Simulation summary

wurtzite GaN (space group P63mc), P_N–F_i center | r2SCAN | metastable triple donor level (+3/+2) above Ev: 0.51 eV | metastable double donor level (+2/+1) above Ev: 0.18 eV | metastable donor level (+1/0) above Ev: 1.03 eV | metastable acceptor level (0/-1) above Ev: 0.73 eV